DFT results

With DFT (r2SCAN), we obtain for the potassium thallium sulfide KTlS3 (Cmc21, no. 36) (+3.38% shear strain between [001] and [010]) (remark: without LO-TO splitting) a highest Γ-point phonon frequency of 460 cm-1.

With DFT (PBEsol), we obtain for In2Si2S3O3 (P1, no. 1) (remark: without LO-TO splitting) a highest Γ-point phonon frequency of 853 cm-1.

With hybrid DFT (HSE06), we obtain for MgBi2O6 (C2/m) (remark: without LO-TO splitting) a highest Γ-point phonon frequency of 714 cm-1.

Calculations on the sodium silver gold telluride Na2AgAuTe2 (P-6m2, no. 187) with DFT (PBEsol) (remark: without LO-TO splitting) yield a highest Γ-point phonon frequency of 168 cm-1.